DFT results

DFT-PBEsol gives tetragonal ordered Sn<sub>0.75</sub>Si<sub>0.25</sub> (P-4m2, tetragonal) a G<sub>Hill</sub> of 27.06 GPa, a VRH Young's modulus of 68.66 GPa, an enthalpy of mixing ΔH<sub>mix</sub> with respect to pure Fd-3m silicon and Fd-3m tin of 102.2 meV/atom, a Poisson's ratio (Hill) of 0.269, a longitudinal wave velocity of the polycrystalline aggregate of 4.058 km s⁻¹ and a v<sub>t</sub> (polycrystal) of 2.283 km s⁻¹.
PET-MAD-S 1.6 (machine-learned potential) gives hexagonal WMo<sub>6</sub>C<sub>7</sub> (tungsten molybdenum carbide) (P-6m2, hexagonal) a G<sub>Hill</sub> of 170.5 GPa, a VRH Young's modulus of 428.1 GPa, an elastic stiffness constant C<sub>11</sub> of 509.4 GPa, an elastic stiffness constant C<sub>12</sub> of 158.3 GPa, an elastic stiffness constant C<sub>13</sub> of 151.1 GPa and an elastic stiffness constant C<sub>33</sub> of 705.8 GPa.
SevenNet-l3i5 (machine-learned potential) gives tetragonal LuSi<sub>2</sub>NbO<sub>8</sub> (I-4m2, tetragonal) a G<sub>Hill</sub> of 90.30 GPa, a VRH Young's modulus of 237.6 GPa, an elastic stiffness constant C<sub>11</sub> of 377.6 GPa, an elastic stiffness constant C<sub>12</sub> of 83.14 GPa, an elastic stiffness constant C<sub>13</sub> of 144.5 GPa and an elastic stiffness constant C<sub>33</sub> of 456.9 GPa.
MACE-MPA-0 (machine-learned potential) gives cubic ordered Li<sub>2</sub>Se<sub>0.25</sub>S<sub>0.75</sub> (Pm-3m, cubic) a G<sub>Hill</sub> of 29.95 GPa, a VRH Young's modulus of 70.20 GPa, a largest normal-mode wavenumber at the simulation cell's Brillouin-zone center of 445.7 1/cm, an alloy formation enthalpy from the Fm-3m parent compounds Li<sub>2</sub>Se and Li<sub>2</sub>S of 7.187 meV/atom, a Poisson's ratio (Hill) of 0.172 and a longitudinal wave velocity of the polycrystalline aggregate of 6.223 km s⁻¹.
DFT (LDA) gives cubic ordered Mg<sub>2</sub>Si<sub>0.25</sub>Ge<sub>0.75</sub> (Pm-3m, cubic) a G<sub>Hill</sub> of 48.31 GPa, a VRH Young's modulus of 113.8 GPa, a largest normal-mode wavenumber at the simulation cell's Brillouin-zone center of 346.6 1/cm, an alloy formation enthalpy from the Fm-3m parent compounds Mg<sub>2</sub>Si and Mg<sub>2</sub>Ge of -0.045 meV/atom, a Poisson's ratio (Hill) of 0.177 and a longitudinal wave velocity of the polycrystalline aggregate of 6.521 km s⁻¹.
Stillinger-Weber (force field) gives orthorhombic CdZn<sub>3</sub>S<sub>2</sub>Te<sub>2</sub> (Cmm2, orthorhombic) a G<sub>Hill</sub> of 30.78 GPa and a VRH Young's modulus of 81.12 GPa.
MACE-MPA-0 (machine-learned potential) predicts that trigonal intermetallic CoAgCuPd (P3m1, trigonal) has a G<sub>Hill</sub> of 33.48 GPa, a VRH Young's modulus of 90.71 GPa, an elastic stiffness constant C<sub>11</sub> of 147.6 GPa, an elastic stiffness constant C<sub>12</sub> of 79.78 GPa, an elastic stiffness constant C<sub>13</sub> of 76.36 GPa and an elastic stiffness constant C<sub>33</sub> of 179.7 GPa.
MACE-MPA-0 (machine-learned potential) gives CdHgZnTe3 (P3m1) a G<sub>Hill</sub> of 14.29 GPa, a VRH Young's modulus of 37.97 GPa, an elastic stiffness constant C<sub>11</sub> of 60.07 GPa, an elastic stiffness constant C<sub>12</sub> of 27.30 GPa, an elastic stiffness constant C<sub>13</sub> of 22.50 GPa and an elastic stiffness constant C<sub>33</sub> of 67.47 GPa.
MACE-MPA-0 (machine-learned potential) predicts that monoclinic Pb<sub>6</sub>S<sub>5</sub>Se (P2/m, monoclinic) has a G<sub>Hill</sub> of 24.26 GPa and a VRH Young's modulus of 62.42 GPa.
PET-OMAD-S (machine-learned potential) predicts that monoclinic CaMgC<sub>2</sub>N<sub>4</sub> (C2/m, monoclinic) has a G<sub>Hill</sub> of 23.44 GPa and a VRH Young's modulus of 64.40 GPa.
PBEsol+D3(BJ)-ATM gives ilmenite sodium niobate a G<sub>Hill</sub> of 43.04 GPa, a VRH Young's modulus of 111.4 GPa, an elastic stiffness constant C<sub>11</sub> of 216.0 GPa, an elastic stiffness constant C<sub>12</sub> of 108.6 GPa, an elastic stiffness constant C<sub>13</sub> of 37.29 GPa and an elastic stiffness constant C<sub>33</sub> of 101.9 GPa.
PET-OMAD-S+D3(BJ) (machine-learned potential) gives monoclinic ordered InSe<sub>0.875</sub>S<sub>0.125</sub> (Pm, monoclinic) a G<sub>Hill</sub> of 15.76 GPa, a VRH Young's modulus of 41.12 GPa and a Poisson's ratio (Hill) of 0.304.